Calculated properties

Formula, System, Functional, Remark, Result
clean (1̄11) face of ZrO₂ in the monoclinic phase, "F atom (bonded to 3 Zr of the surface) of reacted CF2 (split into CF (on O and Zr) and F (on Zr)), areal coverage of 0.75 per square nanometer", HSE06 ΔSCF on r²SCAN+rVV10 geometries, "its lab check passed, but had no case like this; other products may be lower", "core-level F 1s binding energy (from the vacuum level of the adsorbate-free surface, calibrated to one measured line) 688.91 eV"
"AlN(10-10), with one F on each top Al and one H on each top N", "surface F atom (bonded to Si of the adsorbate; accepting an H bond from N; 0.9 Å above the adsorbate-free surface's top heavy atom) beside reacted SiH2Cl2 (split into ClFH2Si (with F from the slab, with no bond to the surface) and Cl (on Al)), areal coverage of 1.08 per square nanometer", PBEsol ΔSCF on r²SCAN+rVV10 geometries, "its lab check passed, but had no case like this; other products may be lower", "core-level F 1s binding energy (from the vacuum level of the adsorbate-free surface, calibrated to one measured line) 692.83 eV"
SiO₂/4H-SiC stack with (0001) and (000-1) interfaces, added F atom (bonded to 1 Si at 1.75 Å; 0.6 Å into the amorphous SiO2 from the interface at the Si face (0001) of 4H-SiC) at an O vacancy with added F (charge -1; 0.8 Å into the amorphous SiO2 from the interface at the Si face (0001) of 4H-SiC) in a stack, PBEsol ΔSCF on HSE06 geometries, atoms' shifts narrowly missed their lab check; one small model of the interface; the passivant doesn't stay bonded at the defect, "core-level F 1s binding energy (from the valence band maximum of 4H-SiC, calibrated to one measured line) 683.09 eV"
fluorinated (1̄11) surface of monoclinic HfO₂ with 18.3 F atoms per nm², "surface F atom (bonded to 2 Hf; 1.3 Å below the adsorbate-free surface's top heavy atom) beside intact adsorbed Si(OEt)4, areal coverage of 0.76 per square nanometer", HSE06 ΔSCF on r²SCAN+rVV10 geometries, "its lab check passed, but had no case like this; the surface is metastable, as it has a lower form; a bond of the surface opens", "core-level F 1s binding energy (from the vacuum level of the adsorbate-free surface, calibrated to one measured line) 693.13 eV"
"hydroxylated anatase TiO2(001), with 4.7 terminal OH per nm²", "F atom (bonded to Si, and to Ti of the surface; one of 2 alike) of intact adsorbed SiF4, coverage 0.78 per nm²", PBEsol ΔSCF on r²SCAN+rVV10 geometries, "its lab check passed, but had no case like this; the real surface's full reconstruction is left out", "core-level F 1s binding energy (from the vacuum level of the adsorbate-free surface, calibrated to one measured line) 691.55 eV"
pristine Pd(111), "F atom (bonded to 3 Pd of the surface; one of 2 alike) of reacted ClF3 (split into Cl (on Pd) and 3 × F (on Pd)), areal coverage of 0.95 per square nanometer", r²SCAN ΔSCF on r²SCAN+rVV10 geometries, "its lab check passed, but had no case like this; other products may be lower", "core-level F 1s binding energy (from the Fermi level, calibrated to one measured line) 681.87 eV"
pristine Rh(111), "F atom (in F5W; bonded to W, and to Rh of the surface; one of 2 alike) of the adsorbed product of the step WF6 → WF5* + F*, areal coverage of 1.01 per square nanometer", PBEsol ΔSCF on r²SCAN+rVV10 geometries, "its lab check passed, but had no case like this; the product may have lower forms", "core-level F 1s binding energy (from the Fermi level, calibrated to one measured line) 684.07 eV"
"Si0.5Ge0.5(100), with OH on each dimer's Si and H on its Ge, on alternate sides of the row", "F atom (bonded to Si of the surface; F-surface Si 1.65 Å) of reacted SF6 (split into F4S (with no bond to the surface) and 2 × F (on Si)), coverage 0.82 per nm²", PBEsol ΔSCF on r²SCAN+rVV10 geometries, "its lab check passed, but had no case like this; one random arrangement of the alloy; other products may be lower", "core-level F 1s binding energy (from the vacuum level of the adsorbate-free surface, calibrated to one measured line) 690.10 eV"
bare β-Si3N4(0001), "F atom (bonded to C; F-C 1.39 Å; one of 3 alike) of intact adsorbed hexafluorobutadiene, coverage 0.67 per nm²", PBEsol ΔSCF on r²SCAN+rVV10 geometries, "its lab check passed, but had no case like this; the surface is metastable, as it has a lower form; at best metastable, as a reacted form is lower", "core-level F 1s binding energy (from the vacuum level of the adsorbate-free surface, calibrated to one measured line) 692.15 eV"
a-Al₂O₃/a-SiO₂ stack, added F atom (bonded to 1 Si at 1.70 Å and 1 Al at 1.82 Å with an angle of 112°; 0.6 Å into the amorphous Al2O3 from the interface) at an O vacancy with added 2 F (charge 0; 0.2 Å into the amorphous Al2O3 from the interface) in a stack, HSE06 ΔSCF, atoms' shifts narrowly missed their lab check; one small model of the interface, "core-level F 1s binding energy (from the valence band maximum of amorphous Al2O3, calibrated to one measured line) 685.47 eV"
2×1-reconstructed Si(100) slab with both atoms of every dimer singly F-terminated, "F atom (bonded to Si of the surface; one of 3 alike) of reacted ClF3 (split into Cl (on Si) and 3 × F (on Si)), areal coverage of 0.85 per square nanometer", PBEsol ΔSCF on r²SCAN+rVV10 geometries, other products may be lower, "core-level F 1s binding energy (from the vacuum level of the adsorbate-free surface, calibrated to one measured line) 692.18 eV"
bare Al(111), "F atom (in F5W; bonded to W; F-W 1.90 Å) of the adsorbed product of the step WF6 → WF5* + F*, coverage 0.91 per nm²", RPBE ΔSCF on r²SCAN+rVV10 geometries, "its lab check passed, but had no case like this; the product may have lower forms", "core-level F 1s binding energy (from the Fermi level, calibrated to one measured line) 683.24 eV"